r2SCAN predicts that Er2Au2In (No. 127) has an Er-site Nd(EF) of 0.81 per eV per Er atom.